Computed values

We ran a mean-field microkinetic model on optB88-vdW//rev-vdW-DF2 (worse than guessing on published processes) on W deposition on an W(110) substrate by thermal ALD with sequential exposures to WOF4 and then CH3OH (doses: 10 Pa for 2 s then 100 Pa for 10 s, with 5 s purges) (remark: this model missed its lab check; saturation is unsure, as dense layers rebuild the surface; no growth of W, with solid C favoured; that may be false, as this functional puts deposition too far uphill; the outcome rests on a by-product's vapour pressure, which is very unsure) and found that its net per-cycle W growth at 200 °C is 0.00 atoms/nm².